B4PAsSb2 [Amm2], +1.5% biaxial strain in the (010) plane; r2SCAN; softest optical mode frequency at q = 0 (negative if unstable) 99.75 cm-1; orientation-averaged phonon thermal conductivity at 300 K 131.9 W m-1 K-1; average κL at 300 K (isotopically pure) 152.5 W m-1 K-1
Li7O2Cl3 [I4/mmm]; r2SCAN (remark: without LO-TO splitting); top zone-centre optical mode 610 cm-1
YInP2O8 [I-4m2]; HSE06+BSE; refractive index at 589 nm including excitonic effects 1.865
Al3InSb2P2 [P3m1], +1.5% uniaxial strain along [1-100]; LDA; volume 26 Å³/atom
ZnMgTi2La4N2 [I4/mmm]; PBEsol; bulk elastic modulus 75 GPa
AgNa3O2 [Ibam]; HISS+SOC; calculated band gap Eg 2.9 eV
Hg7Se2Te5 [R3m]; HSE06; calculated band gap Eg 0.0 eV
MnB2 [P63/mmc], on the lattice of WB2; OFR2; magnetization M 0.8 μB per atom; vs measured: unstrained MnB2 (AlB2 type, P6/mmm): saturation moment per atom 0.0833 μB (bulk magnetic measurements)
NbAu3Te4 [P-43m], -2% biaxial strain in the (110) plane; r2SCAN0; calculated band gap Eg 2.3 eV
HgCu2SiS4 [I-42m]; HSE06; electron effective mass m* 0.21 mₑ
CuIn5 [P-3m1]; PBEsol; volume 23 Å³/atom
IrNaTl2F6 [Fm-3m]; WC; electron effective mass m* 0.51 mₑ
BaCaAuSb [F-43m]; r2SCAN; volume 31 Å³/atom
AlNi4Sb [F-43m]; PBEsol; volume 13 Å³/atom
ScLu3Te3O4 [Amm2]; PBEsol; heat of formation -2.5 eV atom⁻¹
SrIrRhO6 [P312]; MACE-MPA-0 (machine-learned potential); volume 15 Å³/atom